First-principles data

| Compound | Symmetry | Functional | Remark | Energy of mixing from SrAg5 and SrCu5 in the F-43m structure [meV/atom] |
|---|---|---|---|---|
| Ag₃Cu₂Sr | R3m | MACE-MPA-0 (machine-learned potential) | doubtful: the cell and its end members may not have kept one structure | 94.37 |